DFT results

formula & symmetry & theory & result \\
\hline
BaCeO3 & Pnma & HSE06 & magnetic moment per atom 0.00 Bohr magnetons per atom \\
chalcopyrite ZnSiAs2 & I-42d & r2SCAN+rVV10 & max. k_t² 0.0 %; maximum longitudinal piezoelectric coefficient d33 0.599 pC/N; maximum longitudinal piezoelectric constant e33 0.07 C/m²; highest e31,f of a substrate-clamped film 0.13 C/m²; highest longitudinal piezoelectric g constant 5.4 mV m/N; largest ratio of the squared effective piezoelectric coefficient e31,f to the absolute permittivity 0.1 GPa \\